First-principles data

ordered Ta$_{0.5}$Nb$_{0.5}$Mo$_3$ (space group P4/mmm, No. 123) / r²SCAN / lowest optical-branch frequency at the BZ center (negative for an imaginary mode) 132.7 1/cm